DFT results

Compound, Space group, Method, V/N [Å³ per atom]
KTlAl2As4S10, P1, r2SCAN, 26
NaPb5ScO12, "P21/m, No. 11", r²SCAN+rVV10, 14
KSc20As16Te8, "P-3m1, No. 164", r2SCAN, 25
Fe6CoZn, P4/mmm, r2SCAN, 12